DFT results

crystal, space group, system, theory, result
CsCl-type TiOs, -, -, DFT-PBEsol, "average DOS within approximately ±0.4 eV of the Fermi level 0.221 states/eV per atom; orientationally averaged unscreened plasma frequency 4.641 eV; product of resistivity and electron mean free path, averaged over directions 18.23 10⁻¹⁶ Ω m²"
skutterudite iron triantimonide, -, -, DFT-PBE, average DOS within approximately ±0.4 eV of the Fermi level 0.731 states/eV per atom; spin polarization around the Fermi energy -67.61 %; maximum local spin moment 0.970 Bohr magnetons
MoP, P3m1, -, r2SCAN+rVV10, average DOS within approximately ±0.4 eV of the Fermi level 0.369 states/eV per atom
GaAl5N3As3, No. 156, "point defect Hg_Al (site 5 of 5), 5% Hg substitution", r2SCAN+rVV10, average DOS within approximately ±0.4 eV of the Fermi level 0.077 states/eV per atom